Calculated properties

## orthorhombic Ba$_{2}$Pb$_{2}$CuFeO$_{6}$ (Pnc2), transition: Néel
r2SCAN+U linear response, Monte Carlo results
T_N (linear response): 257 K